First-principles data

r2SCAN on HSE06 geometries run on wurtzite GaN [P63mc, #186], Sc–Cd defect pair (Sc_Ga–Cd_Ga), charge 0, spin 1/2, about Cs symmetry, nucleus: Cd with 4 N at 2.14 to 2.28 Å, part of the defect, 2.28 Å from the atom with the most spin (remark: the isotropic part lacks core polarization) finished: isotropic part of the hyperfine interaction with cadmium-111 = 283 MHz, ¹¹¹Cd dipolar hyperfine constant A_dip (A∥ = A_iso + 2A_dip) = -36.1 MHz